Computed values

Q: What does Boltzmann transport at a constant relaxation time (r²SCAN's bands fitted to HSE06's, with spin-orbit coupling) give for chalcopyrite ZnSiAs₂ (temperature: 600, bands: hse06, doping: 20)?
A: The Seebeck coefficient with 10²⁰ electrons per cm³ at 600 K from the bands alone is -202 μV/K, the conductivity mass with 10²⁰ electrons per cm³ at 600 K is 0.37 mₑ, the complexity factor with 10²⁰ electrons per cm³ at 600 K is 4.8, the peak power factor with electrons at 600 K for 10 fs is 42.1 μW/(cm K²), the peak power factor with electrons at 600 K for 10 fs along the best axis is 43.0 μW/(cm K²) and the ratio of the best axis's peak power factor with electrons at 600 K to the worst axis's at that doping is 1.0.